First-principles data

HfZrO4 [I41/a] | SevenNet-0 (machine-learned potential) | ΔE (vs. R-3m phase): -26.03 meV/atom
6H-germanium carbide, started as P63mc (form 2) | TPSS (remark: doubtful: it includes the strain energy of another functional's geometry) | ΔE (vs. R-3m phase): -110.1 meV/atom
HfSnO4 [Cmmm] | GGA-PBEsol | ΔE (vs. R-3m phase): -123.8 meV/atom
gallium(III) phosphide [P-6m2] | GFN1-xTB (tight binding) | ΔE (vs. R-3m phase): 348.7 meV/atom
B4 magnesia | r²SCAN (remark: doubtful: it includes the strain energy of another functional's geometry) | ΔE (vs. R-3m phase): 49.67 meV/atom
SnGe [P63/mmc] | r2SCAN+rVV10 (remark: doubtful: it includes the strain energy of another functional's geometry) | ΔE (vs. R-3m phase): 122.8 meV/atom
HfSnS4 [P21/c] | GGA-PBE | ΔE (vs. R-3m phase): -164.5 meV/atom
SiSn [F-43m] | SevenNet-l3i5 (machine-learned potential) | ΔE (vs. R-3m phase): -23.86 meV/atom
In2PAs [R3m] | PET-OMat-S (machine-learned potential) | ΔE (vs. R-3m phase): -217.2 meV/atom
cubic diamond (carbon) | LDA (remark: doubtful: it includes the strain energy of another functional's geometry) | ΔE (vs. R-3m phase): -10.17 meV/atom
wurtzite SiGe [P63mc] | GGA-PBE | ΔE (vs. R-3m phase): 22.04 meV/atom
bcc indium | r²SCAN (remark: doubtful: it includes the strain energy of another functional's geometry) | ΔE (vs. R-3m phase): 17.70 meV/atom
yttrium monochloride [P63mc] | rev-vdW-DF2 | ΔE (vs. R-3m phase): 126.4 meV/atom
HfNbO4 [P21/c] | GGA-PBEsol (remark: doubtful: it includes the strain energy of another functional's geometry) | ΔE (vs. R-3m phase): -41.49 meV/atom
diaspore-type ScHO2 | r2SCAN+D3(BJ) | ΔE (vs. R-3m phase): -66.39 meV/atom
1T-tungsten disulphide [P-3m1] | AM05 (remark: doubtful: it includes the strain energy of another functional's geometry) | ΔE (vs. R-3m phase): 6.96 meV/atom